formula, symmetry, system, method, remark, surface formation energy [J m-2]
monoclinic Cu2MnSnO4, P2/m, (010) surface plane, r²SCAN, may be polar, 0.65